Formula	Case	Theory	Remark	Result
OH-terminated amorphous InGaZnO4 (6.9 OH nm⁻²)	C atom (bonded to H, 2 C and Pt) of intact adsorbed Pt(MeCp)Me3, surface concentration Γ = 0.86 nm⁻²	HSE06 ΔSCF on r2SCAN+rVV10 geometries	its lab check passed, but had no case like this; one small patch, and a learned potential made the glass; the surface is metastable, as it has a lower form; partly dissociated, with a bond stretched by over 18%; a bond of the surface opens	C 1s binding energy (referenced to the vacuum level of the adsorbate-free surface, calibrated to one measured line) 288.71 eV
clean hexagonal La2O3(0001)	etch step CH3F(g) → CH3 (on 1 O) + F (on 3 La), with the surface's La-O formed (CH3F breaking its C-F bond), lateral cell size: 1.20 nm²	RPBE//r2SCAN+rVV10	not checked against measurements	adsorption energy ΔE_ads of the unreacted species (more negative = more strongly bound) 0.01 eV; reaction energy from separated reactants to product -0.82 eV
4H-SiC(1-100)/SiO2 interface structure	Si atom (bonded to 2 O at 1.64 to 1.66 Å, 1 C at 1.97 Å and 1 Si at 2.48 Å; 1.4 Å from the defect's centre; 1.6 Å into the amorphous SiO2 from the interface) at an O vacancy (charge 0; 2.6 Å into the amorphous SiO2 from the interface) in a stack	HSE06 ΔSCF	atoms' shifts narrowly missed their lab check; one small model of the interface; the frozen core made Si's shifts 12% too large in test molecules; includes this model's interface dipole	Si 2p binding energy shift with respect to the average in the interior of defect-free 4H-SiC 1.30 eV
clean Si(001)-(2×1)	reaction AsH2C(CH3)3(g) → AsHC(CH3)3* + H* (dissociative adsorption) at neighbouring atoms of two dimers in one row (bare Si and bare Si), 2.36 nm² simulation cell	transition-state theory on HSE06-D3(BJ)//r2SCAN+rVV10	r2SCAN+rVV10 missed its lab check on barriers; the path was followed in a higher electronic state	common logarithm of the rate constant in s⁻¹ for the adsorbed reactant to cross the barrier at 400 °C 9.8; common logarithm of the rate constant in s⁻¹ for the adsorbed reactant to cross the barrier at 600 °C 10.5
2H-MoSe2 (P63/mmc) with Hf on 4.17% of the Mo sites (6.7×10²⁰ cm⁻³)	bulk layered crystal, periodic array of neutral dopants, at the undoped r2SCAN+rVV10 lattice, no spin-orbit coupling	r2SCAN on r2SCAN+rVV10 geometries	not checked against measurements	undoped-host energy of the conduction valley 0.25 of the way from K toward H, measured from the CBM 0.179 eV; change on doping in the energy of the conduction valley at 0.25 of the way from K to H relative to the band edge 0.006 eV; energy separation of the K valence valley below the VBM in the pristine host 0.323 eV; change in the K-point valence valley depth below the VBM due to doping -0.091 eV
HfO2 with an interfacial layer of SiO2 on Si0.75Ge0.25(001) strained to match silicon	Si atom (bonded to 1 H at 1.46 Å and 3 O at 1.63 Å; bonded to the added H; 2.1 Å into the amorphous SiO2 from the Si0.75Ge0.25/SiO2 interface at the channel's lower face) at interstitial H (charge -1; 2.0 Å into the amorphous SiO2 from the Si0.75Ge0.25/SiO2 interface at the channel's lower face) in a stack	r2SCAN ΔSCF on HSE06 geometries	atoms' shifts narrowly missed their lab check; one small model of the interface; the alloy is an ordered stand-in; atoms move off their sites; the frozen core made Si's shifts 12% too large in test molecules; includes this model's interface dipole	Si 2p core-level shift (CLS) from the mean binding energy inside the Si0.75Ge0.25 in the absence of the defect 3.20 eV
Zr in hcp Ru at the symmetric tilt grain boundary with boundary plane (11-24) and rotation axis [1-100]	area per solute atom of 0.65 nm²	RPBE	the same calculation in r2SCAN missed its lab check	E_seg,min (from a bulk Ru substitutional site, negative if bound) -1.07 eV
a-GaZnO (Ga:Zn = 2:1)	Ga atom (bonded to 4 O; 3.64 Å from the defect) at interstitial H (charge -1; as a hydroxyl; nearest metals Ga at 2.2 Å, Ga at 2.2 Å, Zn at 2.4 Å, Ga at 2.9 Å and Ga at 3.1 Å)	HSE06 on r2SCAN geometries	such values missed their lab check; a learned potential made the glass; metals trap two of the electrons	⁷¹Ga QCC (C_Q) 20.2 MHz
Ge(100)-(2×1), with one H on each dimer atom	etch step (*Ge)2GeF2 + HF(g) + HF(g) → (*Ge)GeF3 + *GeH + HF(g) (HF breaking the Ge-Ge back bond, with a second HF as the proton's relay; once the site has reacted with 1 HF), 1.28 nm² cell	r2SCAN+rVV10	-	Ge-F distance at the transition state (a bond that the reaction forms) 2.93 Å; F-H distance at the transition state (a bond that the reaction forms) 1.47 Å; Ge-H distance at the transition state (a bond that the reaction forms) 1.82 Å; F-H bond length at the saddle point, shorter of two broken bonds 0.97 Å; F-H bond length at the saddle point, longer of two broken bonds 1.57 Å; scissile Ge–Ge bond length in the transition-state geometry 2.94 Å
O-covered Ir(111) (0.25 ML, fcc sites, 2×2)	surface Ir atom (bonded to 9 Ir, and to C of the adsorbate; 1.1 Å below the adsorbate-free surface's top heavy atom) beside reacted Co(CO)3(NO) (split into C2CoNO3 (on Ir) and CO (on Ir and O)), surface concentration Γ = 0.98 nm⁻²	r2SCAN ΔSCF on r2SCAN+rVV10 geometries	its lab check passed, but had no case like this; other products may be lower	binding energy of the Ir 4f7/2 photoemission line (zero at the Fermi level, calibrated using one measured line) 60.75 eV; Ir 4f7/2 BE shift from the substrate signal -0.06 eV; Ir 4f7/2 BE shift from the substrate line (initial-state part only) -0.27 eV; Ir 4f7/2 XPS shift due to final-state effects, measured from the substrate's own peak 0.21 eV
one Rh atom filling a single Co vacancy 0.9 Å beneath the Co/Si-terminated (100) facet of CoSi	-	RPBE on rescaled rev-vdW-DF2 geometries	the same calculation in rev-vdW-DF2 missed its lab check on pure metals	energy change on moving the impurity to this site from an equivalent site 4.3 Å below the surface -0.40 eV
bare TiO2(110) in the rutile structure	ordered monolayer of the sulfonic acid C8H18O3S (R-SO3H → RSO3* + H*, R = octyl, H* on a surface anion), areal density 2.61 nm⁻², 1-molecule supercell	optB88-vdW on rev-vdW-DF2 geometries	not checked against measurements; sensitive to the slab's thickness	reaction energy per molecule relative to the uncoated surface and gas-phase molecules (negative = favorable) -3.13 eV